Zn at the coincidence-site interface formed by Ru(0001) and wurtzite-type AlN(000$\bar{1}$) with N termination, most stable site, solute coverage 1 atom per 0.76 nm², 4:3 coincidence cell, 30° rotation, AlN strained 0.5% and 0.5%; r²SCAN (remark: an idealized interface, with no sites tried inside the AlN); closest Zn-Ru separation at the solute atom: 2.54 Å; closest Zn-N separation at the solute atom: 2.73 Å; closest Zn-Al separation at the solute atom: 3.14 Å; net atomic charge of the Zn solute (Bader): 0.48 e; atomic volume of the Zn solute (Voronoi): 13.8 Å^3